{"compound": "rhombohedral Na6CoCl8", "space_group": "R-3m, rhombohedral", "method": "r2SCAN+U shifted to the HSE06 gap", "onset of direct absorption at 10 per μm [eV]": 5.91, "direct absorption at 589 nm [per μm]": 0.00, "efficiency of an ideal solar cell 0.5 μm thick by direct absorption [%]": 0.0}